First-principles data

Compound & System & Method & Remark & Result \\
\hline
am-SiO$_{2}$ with a surface OH concentration of 4.1 per nm² & C atom (in a molecule with no bond to the surface; bonded to 3 H and Si; one of 3 alike) of intact adsorbed SiMe3(OMe), 0.69 nm⁻² coverage & r2SCAN ΔSCF on r2SCAN+rVV10 geometries & not checked against measurements; one small patch, and a learned potential made the glass; the surface is metastable, as it has a lower form & core-level C 1s binding-energy shift (relative to C bonded to 3 H and Si in gaseous SiMe3(OMe)) -0.42 eV; initial-state part of the C 1s shift (relative to C bonded to 3 H and Si in gaseous SiMe3(OMe)) 0.19 eV; final-state (screening) part of the C 1s shift (relative to C bonded to 3 H and Si in gaseous SiMe3(OMe)) -0.61 eV \\
2×1-reconstructed Si(100) slab with both atoms of every dimer singly F-terminated & C atom (in C2H4O2; bonded to 2 O and C, and to Si of the surface) of reacted acetic acid (inserted into a surface Si-Si bond), 0.85 nm⁻² coverage & PBEsol ΔSCF on r2SCAN+rVV10 geometries & not checked against measurements; other products may be lower & core-level C 1s binding-energy shift (relative to C bonded to 2 O and C in gaseous AcOH) -1.75 eV \\
adsorbate-free Ru (0001) facet & C atom (in C2H6N; bonded to 3 H and N; one of 2 alike) of the adsorbed product of the step Ti(NMe2)4 → Ti(NMe2)3* + NMe2*, 0.99 nm⁻² coverage & RPBE ΔSCF on r2SCAN+rVV10 geometries & not checked against measurements; the product may have lower forms & core-level C 1s binding-energy shift (relative to C bonded to 3 H and N in gaseous Ti(NMe2)4, after adding the adsorbate-free surface's work function) -0.72 eV \\
hydroxylated monoclinic HfO$_{2}$($\bar{1}$11) surface (2.3 terminal OH/nm², 2.3 bridging OH/nm²) & C atom (bonded to 2 O and C) of intact adsorbed acetic acid, 0.76 nm⁻² coverage & HSE06 ΔSCF on r2SCAN+rVV10 geometries & not checked against measurements; at best metastable, as a reacted form is lower; less sure, as electrons probably drifted into a level that the hole pulls down & core-level C 1s binding-energy shift (relative to C bonded to 2 O and C in gaseous AcOH) -0.82 eV \\
O-terminated TiN(111) (1 ML of O on the sites of the next N layer, with H on one third of the O atoms) & C atom (bonded to 3 F and C; one of 2 alike) of intact adsorbed hexafluoroacetylacetone (enol), 1.08 nm⁻² coverage & RPBE ΔSCF on r2SCAN+rVV10 geometries & not checked against measurements; an idealized termination; a bond of the surface opens & core-level C 1s binding-energy shift (relative to C bonded to 3 F and C in gaseous Hhfac, 1.32, 1.34, 1.35 and 1.54 Å from its heavy neighbours, after adding the adsorbate-free surface's work function) -3.38 eV \\
adsorbate-free Ir (111) facet & C atom (in C4H10NSi; bonded to 3 H and C; one of 2 alike) of reacted SiH3(NEt2) (split into C4H10NSi (on Ir) and 3 × H (on Ir)), 0.98 nm⁻² coverage & RPBE ΔSCF on r2SCAN+rVV10 geometries & not checked against measurements; other products may be lower; the hole is probably overscreened in this small cell; a charge-transfer final state, so the main line may lie higher & core-level C 1s binding-energy shift (relative to C bonded to 3 H and C in gaseous SiH3(NEt2), after adding the adsorbate-free surface's work function) -0.39 eV \\
O-covered Mo(110) (0.50 ML, threefold sites, 2×1) & C atom (bonded to 2 H, C and Zn, and to Mo of the surface) of intact adsorbed ZnEt2, 0.89 nm⁻² coverage & r2SCAN ΔSCF on r2SCAN+rVV10 geometries & not checked against measurements; at best metastable, as a reacted form is lower & core-level C 1s binding-energy shift (relative to C bonded to 2 H, C and Zn in gaseous ZnEt2, after adding the adsorbate-free surface's work function) -1.07 eV; initial-state part of the C 1s shift (relative to C bonded to 2 H, C and Zn in gaseous ZnEt2, after adding the adsorbate-free surface's work function) 1.98 eV; final-state (screening) part of the C 1s shift (relative to C bonded to 2 H, C and Zn in gaseous ZnEt2, after adding the adsorbate-free surface's work function) -3.05 eV \\
amorphous Al2O3 with 7.2 OH per nm² & C atom (bonded to O and 2 C; C-O 1.25 Å, C-C 1.39 to 1.54 Å) of intact adsorbed hexafluoroacetylacetone (enol), coverage 0.90 per nm² & HSE06 ΔSCF on r2SCAN+rVV10 geometries & not checked against measurements; one small patch, and a learned potential made the glass; the surface is metastable, as it has a lower form; less sure, as electrons probably drifted into a level that the hole pulls down & core-level C 1s binding-energy shift (relative to C bonded to O and 2 C in gaseous Hhfac, 1.23, 1.43 and 1.54 Å from its heavy neighbours) -1.35 eV \\
adsorbate-free W (110) facet & C atom (bonded to H and 2 C, and to 2 W of the surface; one of 2 alike) of intact adsorbed pyrrole, 0.88 nm⁻² coverage & PBEsol ΔSCF on r2SCAN+rVV10 geometries & not checked against measurements & core-level C 1s binding-energy shift (relative to C bonded to H and 2 C in gaseous pyrrole, after adding the adsorbate-free surface's work function) -0.58 eV \\
clean Si-Co-Si trilayer-terminated CoSi$_{2}$(111) & C atom (in C2H5Al; bonded to 2 H, C and Al) of reacted AlEt3 (split into C2H5Al (on Co and Si) and 2 × C2H5 (on Si)), 0.91 nm⁻² coverage & RPBE ΔSCF on r2SCAN+rVV10 geometries & not checked against measurements; other products may be lower & core-level C 1s binding-energy shift (relative to C bonded to 2 H, C and Al in gaseous AlEt3, after adding the adsorbate-free surface's work function) -1.00 eV \\
bare NiAl(110) surface & C atom (bonded to O and Co, and to Ni of the surface) of intact adsorbed Co(CO)3(NO), 1.08 nm⁻² coverage & r2SCAN ΔSCF on r2SCAN+rVV10 geometries & not checked against measurements & core-level C 1s binding-energy shift (relative to C bonded to O and Co in gaseous Co(CO)3(NO), after adding the adsorbate-free surface's work function) -3.30 eV; initial-state part of the C 1s shift (relative to C bonded to O and Co in gaseous Co(CO)3(NO), after adding the adsorbate-free surface's work function) -0.19 eV; final-state (screening) part of the C 1s shift (relative to C bonded to O and Co in gaseous Co(CO)3(NO), after adding the adsorbate-free surface's work function) -3.11 eV \\
adsorbate-free Rh (111) facet & C atom (bonded to 3 H, and to Rh of the surface) of intact adsorbed AlMe2Cl, 1.01 nm⁻² coverage & r2SCAN ΔSCF on r2SCAN+rVV10 geometries & not checked against measurements; partly dissociated, with a bond stretched by over 18%; at best metastable, as a reacted form is lower & core-level C 1s binding-energy shift (relative to C bonded to 3 H and Al in gaseous AlMe2Cl, after adding the adsorbate-free surface's work function) -1.21 eV; initial-state part of the C 1s shift (relative to C bonded to 3 H and Al in gaseous AlMe2Cl, after adding the adsorbate-free surface's work function) 1.95 eV; final-state (screening) part of the C 1s shift (relative to C bonded to 3 H and Al in gaseous AlMe2Cl, after adding the adsorbate-free surface's work function) -3.16 eV \\